crystal & symmetry & case & method & result \\
\hline
rhombohedral ordered Mg$_{0.6}$Zn$_{0.4}$O & R$\bar{3}$m, rhombohedral & - & MACE-MPA-0+D3(BJ) (machine-learned potential) & lowest ω$_{opt}$(Γ) (< 0 if imaginary) 97.97 cm^-1 \\
GeSi2N4 & Imma & -0.8% biaxial strain in the (001) plane & GFN1-xTB (tight binding) & lowest ω$_{opt}$(Γ) (< 0 if imaginary) 106.5 cm^-1 \\
tetragonal Ag$_3$Ni$_3$Sn$_2$ intermetallic & P$\bar{4}$m2, tetragonal & - & MACE-MPA-0 (machine-learned potential) & lowest ω$_{opt}$(Γ) (< 0 if imaginary) 26.42 cm^-1 \\
cubic LiRuCd$_2$ intermetallic & Fm$\bar{3}$m, cubic & - & LDA & lowest ω$_{opt}$(Γ) (< 0 if imaginary) 145.8 cm^-1 \\
perovskite barium tin oxide & - & [110] axis strained by +1.5%, remaining dimensions unchanged & PET-OMat-S (machine-learned potential) & lowest ω$_{opt}$(Γ) (< 0 if imaginary) 107.4 cm^-1 \\
cubic zirconium dioxide & - & - & PBEsol & lowest ω$_{opt}$(Γ) (< 0 if imaginary) 255.3 cm^-1 \\
Y2InN3 & P-3m1 & at 10 GPa & PBE+D3(BJ)-ATM & lowest ω$_{opt}$(Γ) (< 0 if imaginary) 110.9 cm^-1; average ε$_∞$ 8.873 \\
tetragonal ordered Hf$_{0.5}$Zr$_{0.5}$Ge & P4/mmm, tetragonal & - & PBE & lowest ω$_{opt}$(Γ) (< 0 if imaginary) 81.51 cm^-1 \\
trigonal calcium zinc oxide (CaZn$_5$O$_6$) & P31m, trigonal & - & rigid-ion Morse (force field) & lowest ω$_{opt}$(Γ) (< 0 if imaginary) 110.2 cm^-1 \\
orthorhombic europium magnesium oxide (Eu$_2$MgO$_3$) & Immm, orthorhombic & - & MACE-MPA-0 (machine-learned potential) & lowest ω$_{opt}$(Γ) (< 0 if imaginary) -168.6 cm^-1 \\
monoclinic Ga$_4$Al$_2$P$_3$Sb$_3$ & Pm, monoclinic & - & PET-OMat-S (machine-learned potential) & lowest ω$_{opt}$(Γ) (< 0 if imaginary) 40.39 cm^-1 \\
orthorhombic barium tin zirconium oxide (BaSnZr$_2$O$_6$) & Amm2, orthorhombic & - & MACE-MPA-0 (machine-learned potential) & lowest ω$_{opt}$(Γ) (< 0 if imaginary) -86.65 cm^-1 \\